Simulation summary

Ru in P63/mmc, substitutional Cu-S pair (both on Ru sites), supercell with 96 lattice sites by PBEsol on rescaled r2SCAN geometries (remark: not checked against measurements; only an order of magnitude, with no vibrational entropy) -> common logarithm of the equilibrium pair formation constant at 100 °C (pairs over the product of unbound solutes, each normalised per host atom, at infinite dilution) 5.6, common logarithm of the equilibrium pair formation constant at 400 °C (pairs over the product of unbound solutes, each normalised per host atom, at infinite dilution) 3.3